First-principles data

Compound	Symmetry	System	Theory	Remark	Result
Sr2HfS4	Pbam	electrons	HSE06+SOC	-	Seebeck coefficient at 900 K and a carrier concentration of 1e+18 cm⁻³ -648 uV/K; Seebeck coefficient at 900 K and a carrier concentration of 1e+19 cm⁻³ -451 uV/K; Seebeck coefficient at 900 K and a carrier concentration of 1e+20 cm⁻³ -259 uV/K; Seebeck coefficient at 900 K and a carrier concentration of 1e+21 cm⁻³ -90 uV/K
In2Se3	P-3m1	holes	HSE06+SOC	-	Seebeck coefficient at 900 K and a carrier concentration of 1e+18 cm⁻³ -152 uV/K; Seebeck coefficient at 900 K and a carrier concentration of 1e+19 cm⁻³ 133 uV/K; Seebeck coefficient at 900 K and a carrier concentration of 1e+20 cm⁻³ 386 uV/K; Seebeck coefficient at 900 K and a carrier concentration of 1e+21 cm⁻³ 204 uV/K
rhombohedral Sr2Ti7O16	R-3	n-type carriers	HSE06+SOC	The electrons are so heavy that they may hop rather than move in bands, which the calculation assumes	Seebeck coefficient at 900 K and a carrier concentration of 1e+18 cm⁻³ -879 uV/K; Seebeck coefficient at 900 K and a carrier concentration of 1e+19 cm⁻³ -680 uV/K; Seebeck coefficient at 900 K and a carrier concentration of 1e+20 cm⁻³ -482 uV/K; Seebeck coefficient at 900 K and a carrier concentration of 1e+21 cm⁻³ -282 uV/K
monoclinic niobium dioxide	P21/c	n-type carriers	HSE06+SOC	-	Seebeck coefficient at 900 K and a carrier concentration of 1e+18 cm⁻³ -455 uV/K; Seebeck coefficient at 900 K and a carrier concentration of 1e+19 cm⁻³ -531 uV/K; Seebeck coefficient at 900 K and a carrier concentration of 1e+20 cm⁻³ -355 uV/K; Seebeck coefficient at 900 K and a carrier concentration of 1e+21 cm⁻³ -156 uV/K
hexagonal CaZnOSe	P63mc	n-type carriers	r2SCAN+SOC	-	Seebeck coefficient at 900 K and a carrier concentration of 1e+18 cm⁻³ -454 uV/K; Seebeck coefficient at 900 K and a carrier concentration of 1e+19 cm⁻³ -261 uV/K; Seebeck coefficient at 900 K and a carrier concentration of 1e+20 cm⁻³ -103 uV/K
tetragonal In2TeSe2	I41md	hole carriers	r2SCAN+SOC	-	Seebeck coefficient at 900 K and a carrier concentration of 1e+18 cm⁻³ 688 uV/K; Seebeck coefficient at 900 K and a carrier concentration of 1e+19 cm⁻³ 491 uV/K; Seebeck coefficient at 900 K and a carrier concentration of 1e+20 cm⁻³ 299 uV/K; Seebeck coefficient at 900 K and a carrier concentration of 1e+21 cm⁻³ 135 uV/K
BaH2TeO2F4	Pmn21	holes	HSE06+SOC	The holes are so heavy that they may hop rather than move in bands, which the calculation assumes	Seebeck coefficient at 900 K and a carrier concentration of 1e+18 cm⁻³ 865 uV/K; Seebeck coefficient at 900 K and a carrier concentration of 1e+19 cm⁻³ 666 uV/K; Seebeck coefficient at 900 K and a carrier concentration of 1e+20 cm⁻³ 468 uV/K; Seebeck coefficient at 900 K and a carrier concentration of 1e+21 cm⁻³ 266 uV/K
antiperovskite Ca3BiN	Pm-3m	n-type carriers	HSE06+SOC	-	Seebeck coefficient at 900 K and a carrier concentration of 1e+18 cm⁻³ -243 uV/K; Seebeck coefficient at 900 K and a carrier concentration of 1e+19 cm⁻³ -360 uV/K; Seebeck coefficient at 900 K and a carrier concentration of 1e+20 cm⁻³ -187 uV/K; Seebeck coefficient at 900 K and a carrier concentration of 1e+21 cm⁻³ -59 uV/K
monoclinic LiSr2SiO4F	P21/m	n-type carriers	r2SCAN+SOC	-	Seebeck coefficient at 900 K and a carrier concentration of 1e+18 cm⁻³ -544 uV/K; Seebeck coefficient at 900 K and a carrier concentration of 1e+19 cm⁻³ -348 uV/K; Seebeck coefficient at 900 K and a carrier concentration of 1e+20 cm⁻³ -164 uV/K
wurtzite silicon carbide	-	hole carriers	r2SCAN+SOC	-	Seebeck coefficient at 900 K and a carrier concentration of 1e+18 cm⁻³ 734 uV/K; Seebeck coefficient at 900 K and a carrier concentration of 1e+19 cm⁻³ 535 uV/K; Seebeck coefficient at 900 K and a carrier concentration of 1e+20 cm⁻³ 339 uV/K; Seebeck coefficient at 900 K and a carrier concentration of 1e+21 cm⁻³ 158 uV/K
AgCuGa2O4	P-6m2	holes	r2SCAN+SOC	The undoped crystal's own electrons and holes change the coefficient by 10 μV/K or more up to 10¹⁹ per cm³ at 600 K and up to 10²⁰ at 900 K, and the second set's often at heavier doping and lower temperature too. Those values, of which some even have their sign reversed, hang on the gap, and on giving electrons and holes the same relaxation time. r2SCAN usually makes a gap too narrow. HSE06 gives these bands a gap of 1.64 eV	Seebeck coefficient at 900 K and a carrier concentration of 1e+18 cm⁻³ -181 uV/K; Seebeck coefficient at 900 K and a carrier concentration of 1e+19 cm⁻³ 14 uV/K; Seebeck coefficient at 900 K and a carrier concentration of 1e+20 cm⁻³ 415 uV/K; Seebeck coefficient at 900 K and a carrier concentration of 1e+21 cm⁻³ 238 uV/K
orthorhombic Ba2PdO3	Immm	hole carriers	HSE06+SOC	-	Seebeck coefficient at 900 K and a carrier concentration of 1e+18 cm⁻³ 749 uV/K; Seebeck coefficient at 900 K and a carrier concentration of 1e+19 cm⁻³ 551 uV/K; Seebeck coefficient at 900 K and a carrier concentration of 1e+20 cm⁻³ 354 uV/K; Seebeck coefficient at 900 K and a carrier concentration of 1e+21 cm⁻³ 175 uV/K
BiSe2	C2/m	holes	r2SCAN+SOC	The undoped crystal's own electrons and holes change the coefficient by 10 μV/K or more up to 10¹⁸ per cm³ at 600 K and up to 10¹⁹ at 900 K, and the second set's often at heavier doping and lower temperature too. Those values hang on the gap, and on giving electrons and holes the same relaxation time. r2SCAN usually makes a gap too narrow. HSE06 gives these bands a gap of 0.70 eV	Seebeck coefficient at 900 K and a carrier concentration of 1e+18 cm⁻³ 86 uV/K; Seebeck coefficient at 900 K and a carrier concentration of 1e+19 cm⁻³ 352 uV/K; Seebeck coefficient at 900 K and a carrier concentration of 1e+20 cm⁻³ 261 uV/K; Seebeck coefficient at 900 K and a carrier concentration of 1e+21 cm⁻³ 114 uV/K
cubic yttrium oxide	-	n-type carriers	HSE06+SOC	-	Seebeck coefficient at 900 K and a carrier concentration of 1e+18 cm⁻³ -558 uV/K; Seebeck coefficient at 900 K and a carrier concentration of 1e+19 cm⁻³ -361 uV/K; Seebeck coefficient at 900 K and a carrier concentration of 1e+20 cm⁻³ -176 uV/K; Seebeck coefficient at 900 K and a carrier concentration of 1e+21 cm⁻³ -49 uV/K
tetragonal LaAuO	P4/nmm	hole carriers	r2SCAN+SOC	The undoped crystal's own electrons and holes change the coefficient by 10 μV/K or more up to 10¹⁹ per cm³ at 600 K and up to 10²⁰ at 900 K, and the second set's often at heavier doping and lower temperature too. Those values, of which some even have their sign reversed, hang on the gap, and on giving electrons and holes the same relaxation time. r2SCAN usually makes a gap too narrow. HSE06 gives these bands a gap of 0.34 eV	Seebeck coefficient at 900 K and a carrier concentration of 1e+18 cm⁻³ -143 uV/K; Seebeck coefficient at 900 K and a carrier concentration of 1e+19 cm⁻³ -22 uV/K; Seebeck coefficient at 900 K and a carrier concentration of 1e+20 cm⁻³ 284 uV/K; Seebeck coefficient at 900 K and a carrier concentration of 1e+21 cm⁻³ 167 uV/K
tetragonal Sr8Sb4OF2	I4/mmm	hole carriers	r2SCAN+SOC	-	Seebeck coefficient at 900 K and a carrier concentration of 1e+18 cm⁻³ 579 uV/K; Seebeck coefficient at 900 K and a carrier concentration of 1e+19 cm⁻³ 386 uV/K; Seebeck coefficient at 900 K and a carrier concentration of 1e+20 cm⁻³ 205 uV/K; Seebeck coefficient at 900 K and a carrier concentration of 1e+21 cm⁻³ 92 uV/K
orthorhombic Rb2Au3Tl	Pmma	n-type carriers	r2SCAN+SOC	The undoped crystal's own electrons and holes change the coefficient by 10 μV/K or more up to 10²⁰ per cm³ at 300 K, up to 10²⁰ at 600 K and up to 10²¹ at 900 K, and the second set's often at heavier doping and lower temperature too. Those values hang on the overlap, and on giving electrons and holes the same relaxation time. r2SCAN can close a real gap. HSE06 gives these bands no gap	Seebeck coefficient at 900 K and a carrier concentration of 1e+18 cm⁻³ -14 uV/K; Seebeck coefficient at 900 K and a carrier concentration of 1e+19 cm⁻³ -15 uV/K; Seebeck coefficient at 900 K and a carrier concentration of 1e+20 cm⁻³ -21 uV/K; Seebeck coefficient at 900 K and a carrier concentration of 1e+21 cm⁻³ -50 uV/K
stannite copper cadmium tin sulfide	-	n-type carriers	HSE06+SOC	-	Seebeck coefficient at 900 K and a carrier concentration of 1e+18 cm⁻³ -408 uV/K; Seebeck coefficient at 900 K and a carrier concentration of 1e+19 cm⁻³ -221 uV/K; Seebeck coefficient at 900 K and a carrier concentration of 1e+20 cm⁻³ -86 uV/K
trigonal La2TeS2	P-3m1	hole carriers	r2SCAN+SOC	-	Seebeck coefficient at 900 K and a carrier concentration of 1e+18 cm⁻³ 708 uV/K; Seebeck coefficient at 900 K and a carrier concentration of 1e+19 cm⁻³ 511 uV/K; Seebeck coefficient at 900 K and a carrier concentration of 1e+20 cm⁻³ 320 uV/K; Seebeck coefficient at 900 K and a carrier concentration of 1e+21 cm⁻³ 157 uV/K
gudmundite (FeSbS)	-	hole carriers	r2SCAN+SOC	The undoped crystal's own electrons and holes change the coefficient by 10 μV/K or more up to 10¹⁸ per cm³ at 600 K and up to 10²⁰ at 900 K, and the second set's often at heavier doping and lower temperature too. Those values, of which some even have their sign reversed, hang on the gap, and on giving electrons and holes the same relaxation time. r2SCAN usually makes a gap too narrow	Seebeck coefficient at 900 K and a carrier concentration of 1e+18 cm⁻³ -108 uV/K; Seebeck coefficient at 900 K and a carrier concentration of 1e+19 cm⁻³ 86 uV/K; Seebeck coefficient at 900 K and a carrier concentration of 1e+20 cm⁻³ 423 uV/K; Seebeck coefficient at 900 K and a carrier concentration of 1e+21 cm⁻³ 255 uV/K
monoclinic Sr2GaGeP	P21/m	n-type carriers	r2SCAN+SOC	The undoped crystal's own electrons and holes change the coefficient by 10 μV/K or more up to 10¹⁹ per cm³ at 300 K, up to 10²⁰ at 600 K and up to 10²⁰ at 900 K, and the second set's often at heavier doping and lower temperature too. Those values, of which some even have their sign reversed, hang on the gap, and on giving electrons and holes the same relaxation time. r2SCAN usually makes a gap too narrow. HSE06 gives these bands a gap of 0.39 eV	Seebeck coefficient at 900 K and a carrier concentration of 1e+18 cm⁻³ 42 uV/K; Seebeck coefficient at 900 K and a carrier concentration of 1e+19 cm⁻³ 24 uV/K; Seebeck coefficient at 900 K and a carrier concentration of 1e+20 cm⁻³ -132 uV/K; Seebeck coefficient at 900 K and a carrier concentration of 1e+21 cm⁻³ -107 uV/K
CuScW2O8	P-1	holes	HSE06+SOC	-	Seebeck coefficient at 900 K and a carrier concentration of 1e+18 cm⁻³ 774 uV/K; Seebeck coefficient at 900 K and a carrier concentration of 1e+19 cm⁻³ 575 uV/K; Seebeck coefficient at 900 K and a carrier concentration of 1e+20 cm⁻³ 378 uV/K; Seebeck coefficient at 900 K and a carrier concentration of 1e+21 cm⁻³ 183 uV/K
monoclinic CaZrGe2O7	C2	n-type carriers	HSE06+SOC	-	Seebeck coefficient at 900 K and a carrier concentration of 1e+18 cm⁻³ -552 uV/K; Seebeck coefficient at 900 K and a carrier concentration of 1e+19 cm⁻³ -355 uV/K; Seebeck coefficient at 900 K and a carrier concentration of 1e+20 cm⁻³ -172 uV/K; Seebeck coefficient at 900 K and a carrier concentration of 1e+21 cm⁻³ -67 uV/K
orthorhombic K2NaInP2	Ibam	hole carriers	r2SCAN+SOC	-	Seebeck coefficient at 900 K and a carrier concentration of 1e+18 cm⁻³ 762 uV/K; Seebeck coefficient at 900 K and a carrier concentration of 1e+19 cm⁻³ 564 uV/K; Seebeck coefficient at 900 K and a carrier concentration of 1e+20 cm⁻³ 368 uV/K; Seebeck coefficient at 900 K and a carrier concentration of 1e+21 cm⁻³ 186 uV/K
Mg2TeSe	P3m1	electrons	r2SCAN+SOC	-	Seebeck coefficient at 900 K and a carrier concentration of 1e+18 cm⁻³ -450 uV/K; Seebeck coefficient at 900 K and a carrier concentration of 1e+19 cm⁻³ -257 uV/K; Seebeck coefficient at 900 K and a carrier concentration of 1e+20 cm⁻³ -98 uV/K
orthorhombic calcium scandate	Cmcm	hole carriers	HSE06+SOC	-	Seebeck coefficient at 900 K and a carrier concentration of 1e+18 cm⁻³ 777 uV/K; Seebeck coefficient at 900 K and a carrier concentration of 1e+19 cm⁻³ 578 uV/K; Seebeck coefficient at 900 K and a carrier concentration of 1e+20 cm⁻³ 381 uV/K; Seebeck coefficient at 900 K and a carrier concentration of 1e+21 cm⁻³ 194 uV/K
tetragonal indium monotelluride	-	n-type carriers	r2SCAN+SOC	The undoped crystal's own electrons and holes change the coefficient by 10 μV/K or more up to 10¹⁹ per cm³ at 300 K, up to 10²⁰ at 600 K and up to 10²⁰ at 900 K, and the second set's often at heavier doping and lower temperature too. Those values hang on the overlap, and on giving electrons and holes the same relaxation time. r2SCAN can close a real gap. HSE06 gives these bands a gap of 0.15 eV	Seebeck coefficient at 900 K and a carrier concentration of 1e+18 cm⁻³ -72 uV/K; Seebeck coefficient at 900 K and a carrier concentration of 1e+19 cm⁻³ -84 uV/K; Seebeck coefficient at 900 K and a carrier concentration of 1e+20 cm⁻³ -147 uV/K; Seebeck coefficient at 900 K and a carrier concentration of 1e+21 cm⁻³ -93 uV/K
cubic CaPtSi	P213	hole carriers	HSE06+SOC	-	Seebeck coefficient at 900 K and a carrier concentration of 1e+18 cm⁻³ 21 uV/K; Seebeck coefficient at 900 K and a carrier concentration of 1e+19 cm⁻³ 21 uV/K; Seebeck coefficient at 900 K and a carrier concentration of 1e+20 cm⁻³ 21 uV/K; Seebeck coefficient at 900 K and a carrier concentration of 1e+21 cm⁻³ 21 uV/K
4H-SnSe2	P63mc	holes	HSE06+SOC	-	Seebeck coefficient at 900 K and a carrier concentration of 1e+18 cm⁻³ 245 uV/K; Seebeck coefficient at 900 K and a carrier concentration of 1e+19 cm⁻³ 575 uV/K; Seebeck coefficient at 900 K and a carrier concentration of 1e+20 cm⁻³ 388 uV/K; Seebeck coefficient at 900 K and a carrier concentration of 1e+21 cm⁻³ 208 uV/K
orthorhombic lithium orthothiostannate	-	hole carriers	HSE06+SOC	-	Seebeck coefficient at 900 K and a carrier concentration of 1e+18 cm⁻³ 732 uV/K; Seebeck coefficient at 900 K and a carrier concentration of 1e+19 cm⁻³ 534 uV/K; Seebeck coefficient at 900 K and a carrier concentration of 1e+20 cm⁻³ 340 uV/K; Seebeck coefficient at 900 K and a carrier concentration of 1e+21 cm⁻³ 164 uV/K
CaZnOS	P63mc	electrons	HSE06+SOC	-	Seebeck coefficient at 900 K and a carrier concentration of 1e+18 cm⁻³ -477 uV/K; Seebeck coefficient at 900 K and a carrier concentration of 1e+19 cm⁻³ -282 uV/K; Seebeck coefficient at 900 K and a carrier concentration of 1e+20 cm⁻³ -117 uV/K
triclinic Zr2ON2	P1	n-type carriers	HSE06+SOC	-	Seebeck coefficient at 900 K and a carrier concentration of 1e+18 cm⁻³ -578 uV/K; Seebeck coefficient at 900 K and a carrier concentration of 1e+19 cm⁻³ -380 uV/K; Seebeck coefficient at 900 K and a carrier concentration of 1e+20 cm⁻³ -192 uV/K; Seebeck coefficient at 900 K and a carrier concentration of 1e+21 cm⁻³ -48 uV/K